Within r²SCAN, amorphous Sn-Si-Zn-O (cation ratio Sn:Si:Zn = 49:30:21) (remark: a learned potential made the glass) is found to have a static dielectric constant of 11.3.
Within r²SCAN, amorphous Si-Y-Al-O (cation ratio Si:Y:Al = 47:39:14) (remark: a learned potential made the glass) is found to have a static dielectric constant of 9.75.
amorphous La-Nb-Hf-O (cation ratio La:Nb:Hf = 56:36:8) was studied in r²SCAN (remark: a learned potential made the glass), where its static dielectric constant equals 22.6.
Within r²SCAN, amorphous germanium-tellurium-selenium (44 at.% Ge, 18 at.% Te and 38 at.% Se) (remark: a learned potential made the glass) is found to have a static dielectric constant of 18.9.
amorphous Al56Zr17La16Ti11 oxide was studied in r²SCAN (remark: a learned potential made the glass), where its static dielectric constant equals 15.4.
amorphous Hf-Ta-Al-O (cation ratio Hf:Ta:Al = 65:20:15) was studied in r²SCAN (remark: a learned potential made the glass), where its static dielectric constant equals 17.7.
amorphous In47Sn30Ga15Al8 oxide was studied in r²SCAN (remark: a learned potential made the glass), where its static dielectric constant equals 14.4.
amorphous Ta-doped Al<sub>2</sub>O<sub>3</sub> (20 cation % Ta) was studied in r²SCAN (remark: a learned potential made the glass), where its static dielectric constant equals 9.94.